Computed values

1. K₃BiBr₃Cl₃ (Pc, no. 7): r2SCAN with spin-orbit coupling r2SCAN spin splitting at the valence band maximum 16 meV, Rashba spin-orbit coupling strength at the top of the valence band in r2SCAN 0.20 eV Å, fraction of the valence-band-edge spin texture along a single axis (r2SCAN) 100 %, overall weight of one spin axis in the VB-edge spin texture with the r2SCAN meta-GGA 92 %, r2SCAN spin splitting at the conduction band minimum 1 meV
2. cesium hexabromostannate (Fm3̄m, no. 225): DFT (PBE) density 4.02 g/cm^3, E_compound − E_competing phases -78 meV per atom, E_coh per atom 2.70 eV per atom
3. KScSnS₄ (P2₁/m, no. 11): DFT (PBE) density 2.91 g/cm^3, E_compound − E_competing phases -21 meV per atom, E_coh per atom 4.12 eV per atom
4. CaNiSi (Pnma): r2SCAN meta-GGA G 39 GPa, Young modulus 102 GPa
5. RaRu2O6 (Fd-3m): r2SCAN meta-GGA theoretical band-gap energy 0.41 eV
6. Li₅O₂F (P3m1, no. 156): r2SCAN meta-GGA volume per atom 8.7 Å^3/atom
7. antimony phosphate (I4₁, no. 80): r2SCAN+D4 magnetic moment per atom 0.00 Bohr magnetons per atom
8. Li5Co3As4 (P-42m): r2SCAN meta-GGA formation energy per atom -0.48 eV per atom
9. CaSnO₂(OH)₂ (P2₁/c, no. 14): r2SCAN+rVV10 volume per atom 10.2 Å^3/atom
10. Na2VF4 (Cmmm): r2SCAN meta-GGA magnetic moment per atom 0.00 Bohr magnetons per atom
11. MnP₂O₇ (P6₃/m, no. 176): PBEsol+DMFT at 600 K smaller of the magnetic-ion shares of the valence and conduction band edge states in DMFT, taken as 0 when no gap exists or a wide band sets it 56 %, average long-lived magnetic moment of the Mn atoms from DMFT 3.0 μ_B
12. Ca5Cu2Cd (I4/mcm): DFT (PBE) magnetic moment per atom 0.00 Bohr magnetons per atom